PBEsol predicts that Ga1 Ge1 Mg4 Pt2 [#187] has a frequency of the lowest Γ-point optical mode (negative values denote imaginary frequencies) of 66.83 cm^-1, a basal-plane resistivity due to electron-phonon scattering at room temperature of 6.661 μΩ cm, a phonon-induced electrical resistivity in the c direction at room temperature of 172.6 μΩ cm, an e-ph coupling constant of 0.207 and an electronic mean free path at room temperature of 22.57 nm.
r²SCAN predicts that Ba2 La1 S3 [#164] has a frequency of the lowest Γ-point optical mode (negative values denote imaginary frequencies) of 74.22 cm^-1.
HSE06 predicts that Cr1 Ni1 [#51] has a frequency of the lowest Γ-point optical mode (negative values denote imaginary frequencies) of 117.4 cm^-1.
SevenNet-l3i5 (machine-learned potential) gives As1 Ca1 Ru1 [#187] a frequency of the lowest Γ-point optical mode (negative values denote imaginary frequencies) of 50.07 cm^-1.
PBEsol gives C1 Lu3 [#71] a frequency of the lowest Γ-point optical mode (negative values denote imaginary frequencies) of 84.00 cm^-1.
PBEsol gives Ca1 Ir1 Sn1 [#129] (pressure: 1.5 GPa) a frequency of the lowest Γ-point optical mode (negative values denote imaginary frequencies) of 86.84 cm^-1.
PET-MAD-S 1.6 (machine-learned potential) predicts that InAl3P2As2 [P3m1] has a frequency of the lowest Γ-point optical mode (negative values denote imaginary frequencies) of 52.63 cm^-1, an average κ$_L$ at room temperature of 33.36 W/mK, a κ$_L$ (⊥ c, 300 K) of 39.88 W/mK, a lattice thermal conductivity parallel to c (300 K) of 20.32 W/mK and a lattice thermal conductivity (κ$_{xx}$ + κ$_{yy}$ + κ$_{zz}$)/3 at room temperature with one isotope per element of 33.42 W/mK.
r²SCAN gives Cd1 Cu2 Sn1 Te4 [#121] (-0.8% axial strain in the [001] direction) a frequency of the lowest Γ-point optical mode (negative values denote imaginary frequencies) of 43.75 cm^-1.
SevenNet-l3i5 (machine-learned potential) gives Cu2 Mg1 Sc1 [#225] a frequency of the lowest Γ-point optical mode (negative values denote imaginary frequencies) of 113.6 cm^-1.
PBEsol gives Ti6PdIn [Pm-3] a frequency of the lowest Γ-point optical mode (negative values denote imaginary frequencies) of 119.0 cm^-1, an e-ph coupling constant of 0.567 and an electronic mean free path at room temperature of 2.106 nm.
PBEsol gives Mg2 O3 Zn1 [#63] a frequency of the lowest Γ-point optical mode (negative values denote imaginary frequencies) of 147.0 cm^-1, an average κ$_L$ at room temperature of 16.79 W/mK and a lattice thermal conductivity (κ$_{xx}$ + κ$_{yy}$ + κ$_{zz}$)/3 at room temperature with one isotope per element of 17.09 W/mK.
PBEsol gives Hg1 Te2 Zn1 [#115] a frequency of the lowest Γ-point optical mode (negative values denote imaginary frequencies) of 30.41 cm^-1, an average κ$_L$ at room temperature of 2.369 W/mK, a lattice thermal conductivity parallel to c (300 K) of 1.957 W/mK and a lattice thermal conductivity (κ$_{xx}$ + κ$_{yy}$ + κ$_{zz}$)/3 at room temperature with one isotope per element of 2.390 W/mK.